HfSnS$_{2}$Se$_{2}$, two-dimensional crystal
functional: PET-OMat-S (machine-learned potential)
E$_{mix}$ (reference: HfSSe and SnSSe sheets of the same type): 27.16 meV per atom